Simulation summary

Formula; Case; Theory; Remark; Segregation energy relative to the middle of the film (negative if favorable) [eV per N]
free-standing Hf0.5Zr0.5O2 slab (parent phase: monoclinic P21/c, orientation: (001), cation layers: 6); Hf and Zr in alternate planes, 2×1 cell, bare, doped with 1 N for O and 1 F for O per 53 Å² cell, dopants in the outermost cation layer at the face with the lower vacuum level before doping; PBEsol on r²SCAN+rVV10 geometries; the same calculation in r2SCAN+rVV10 missed its lab check; -0.903
a free-standing (001) film of 6 cation layers cut from antipolar orthorhombic (Pbca) HfO2; indexed on a 10.0 × 5.2 × 5.0 Å cell, bare, doped with 2 N for O and 1 O vacancy per 52 Å² cell, dopants in the second cation layer; LDA on r²SCAN+rVV10 geometries; "the same calculation in r2SCAN+rVV10 missed its lab check; includes a move of the O vacancy to the surface; includes a rearrangement of a face with the dopants in the middle"; -0.551